crystal, space group, system, method, remark, result
Bi2SeO6, "Ccce, no. 68", -, LDA, doubtful, hole mass (harmonic mean over directions) 1.580 m_e
W3Pt6Co2Cu, "Cmmm, no. 65", -, GGA-PBEsol, -, energy of mixing from WPt2Cu and WPt2Co in the P4/mmm structure 10.81 meV/atom; Poisson's ratio (Hill average) 0.287; longitudinal speed of sound in a polycrystal 4.847 km/s; transverse speed of sound in a polycrystal 2.648 km/s; elastic Debye temperature 363.7 K
TiMoN2, "I41/amd, no. 141", -, MS1, -, formation energy -0.87 eV/atom
Mn2PtPd, "P4/mmm, no. 123", -, SevenNet-0 (machine-learned potential), not the ground state, lowest optical phonon at the zone centre (negative if imaginary) 57.59 cm⁻¹
SrAu2Zn, "R-3m, no. 166", -, SevenNet-l3i5 (machine-learned potential), -, formation energy -0.58 eV/atom
stannite Cu2CdSnS4, I-42m, +3.6% uniaxial strain along [100], PET-MAD-S 1.6 (machine-learned potential), without LO-TO splitting, highest zone-center phonon frequency 327 cm-1
CoRh7, "Fm-3m, no. 225", -, PET-OMat-S (machine-learned potential), not the ground state, volume 13.7 Å³/atom
AgCu2Al, Ama2, on the lattice of AgCu2Sn, HSE06, -, calculated band gap 0.00 eV
GaAlIn3BAs6, "Cm, no. 8", -, GAM, -, volume 25.4 Å³/atom
YLuO3, Pnma, -, GGA-PBEsol, -, calculated band gap 4.25 eV
NaNbN2, "R-3m, no. 166", -, GGA-PBEsol, -, lowest optical phonon at the zone centre (negative if imaginary) -89.08 cm⁻¹
RbN3, "R-3m, no. 166", on the lattice of KN3, DD-PBE0, -, calculated band gap 7.50 eV